First-principles data

Crystal	Space group	System	Functional	Remark	Result
CeIr2Si2	Cmme	Ga substituting for Si (5-fold site), 1 in 12	DFT-LDA	doubtful	total spin magnetic moment of the cell 0.899 μ_B
ordered In0.5Ga0.5AlO3	R3	neutral Al-site vacancy (VAl) (site 2 of 2), 40-atom supercell	AM05	-	total spin magnetic moment of the cell 3 μ_B; highest spin magnetic moment among all atomic sites 0.409 μ_B
Cs2HfF6	P-3	neutral F-site vacancy (VF), 27-atom supercell	DFT (PBE)	-	total spin magnetic moment of the cell 1 μ_B; highest spin magnetic moment among all atomic sites 0.892 μ_B
ordered AlSe0.75S0.25	P3m1	Cl incorporated on the S sublattice (ClS), 1/4 substitution	DFT-LDA	doubtful	total spin magnetic moment of the cell 0.001 μ_B; highest spin magnetic moment among all atomic sites 0.000 μ_B